When a Ge_Si-C_Si pair in low quartz (SiO2) (net spin 1 μB at charge +1 and 0 μB at charge 0) is calculated with DD-r2SCAN (remark: one vibration describes it poorly; the carrier changes its orbital on the way; from an extrapolated curve; such barriers missed their lab check, and real ones can be far lower), the classical hole-capture energy barrier from the crossing of the configuration-coordinate curves, initial charge 0 is 0.00 eV.
We ran r²SCAN on a free-standing 0.58 nm diameter [110] nanowire of Nb3Al (space group Pm-3n) (11 atoms per repeat, as Al3Nb8) (remark: not checked against measurements; partly reconstructed from the ideal cut; magnetic here, unlike the bulk, perhaps spuriously) and found that its energy per atom relative to the bulk crystal at 0 K (excess atoms referenced to Al metal) is 1.727 eV/atom and its 0 K surface excess energy per nominal area with a metallic Al reservoir for off-stoichiometric atoms is 2.27 J m⁻².
We ran r²SCAN on bulk BAs (F-43m) in which Zn substitutes for 6.25% of the B (N_Zn = 2.3×10²¹ cm⁻³) (periodic array of neutral dopants, at the undoped r2SCAN lattice, no spin-orbit coupling) (remark: the same calculation in HSE06 missed its lab check) and found that its optical effective mass of the undoped host at the same hole concentration in the rigid-band approximation is 0.379 m₀ and its unscreened Drude plasma frequency of the pure host with equivalent rigid-band hole doping is 2.88 eV.
When C2H4 adsorbed on Si-terminated NiSi2(111) precovered with 15.6 Si per nm² (1.15 nm² cell) is calculated with rev-vdW-DF2 (remark: the surface itself rearranges; the layer rearranges into a lower form than its reference), the shortest adsorbate-to-substrate C–Si bond distance is 1.93 angstrom, the C–H bond distance in the adsorbate is 1.10 angstrom and the intra-adsorbate C–C bond length is 1.56 angstrom.